| Compound | Symmetry | Functional | Result |
|---|---|---|---|
| monoclinic KTi2Cl7 | P21/m, monoclinic | HSE06 | calculated bandgap energy 2.75 eV |
| monoclinic Sr2SnF8 | Cm, monoclinic | r2SCAN | per-atom electron population of the occupied Sn(5s) states 0.5; normalized first moment of the occupied Sn 5s projected density of states about the VBM -6.05 eV; per-atom electron population of the occupied Sn(5p) states 0.7; normalized first moment of the occupied Sn 5p projected density of states about the VBM -3.68 eV; per-atom electron population of the occupied F(2p) states 5.7; normalized first moment of the occupied F 2p projected density of states about the VBM -1.53 eV |
| BaSi6N8 | Imm2 | r2SCAN | energy above the convex hull 0.0 meV per atom; atomization energy per atom 5.88 eV/atom; density ρ 3.86 g/cm^3 |
| monoclinic K2Pt(CN)4I2 | P21/c, monoclinic | r2SCAN shifted to the HSE06 gap | calculated blueshift of the absorption onset from the bandgap 0.62 eV; E_onset (direct absorption, α = 10/μm) 3.00 eV; 589 nm absorption coefficient due to k-conserving transitions 0.00 per μm; η_max of an ideal 0.5 μm thick solar cell (direct transitions only) 4.5 % |